Mo<sub>2</sub>SiO<sub>6</sub> (No. 4); DFT (r2SCAN); net spin moment: 0.00 Bohr magnetons per atom
Ru3Bi5 (P21/m); r2SCAN+rVV10; net spin moment: 0.00 Bohr magnetons per atom
V<sub>3</sub>CrGe<sub>4</sub> (No. 146); DFT (r2SCAN) (remark: the magnetic order is undecided); net spin moment: 0.00 Bohr magnetons per atom
BeB<sub>4</sub>C<sub>2</sub>N<sub>2</sub> (No. 62); DFT (r2SCAN); net spin moment: 0.00 Bohr magnetons per atom
Sr<sub>3</sub>YFeN<sub>4</sub> (No. 4); DFT (r2SCAN) (remark: the magnetic order is undecided); net spin moment: 0.00 Bohr magnetons per atom
Ba<sub>4</sub>Mn<sub>2</sub>TaSbO<sub>11</sub>F (No. 8); DFT (r2SCAN); net spin moment: 0.00 Bohr magnetons per atom
Ni<sub>2</sub>SeS (No. 11); r2SCAN+rVV10; net spin moment: 0.00 Bohr magnetons per atom
W<sub>4</sub>B (No. 47); DFT (r2SCAN); net spin moment: 0.00 Bohr magnetons per atom